Calculated properties

[ωB97M-V/SMD//B3LYP-D4] the first intermediate in the aqueous cleavage of the Si-B bond of SiF3-BH3⁻ (a cluster model of boron-doped silicon) by HF2⁻, 3 further explicit waters, etchant at 1 mol/L, associative path; at this point: adduct (remark: continuum solvation is poor at so high a charge): Wiberg bond order (WBO) of the silicon–boron bond to the leaving group = 0.95, q_IAO(central Si) = 1.72 e, partial charge on the leaving boron from intrinsic atomic orbital analysis = -0.86 e
[ωB97M-V/SMD//B3LYP-D4] aqueous SiF3-BH3⁻, starting species, no attack yet on the dash-marked bond (remark: continuum solvation is poor at so high a charge): Wiberg bond order (WBO) of the silicon–boron bond to the leaving group = 1, q_IAO(central Si) = 1.78 e, partial charge on the leaving boron from intrinsic atomic orbital analysis = -0.82 e, HOMO energy = -9.760 eV, E_LUMO (possibly a diffuse state) = 0.882 eV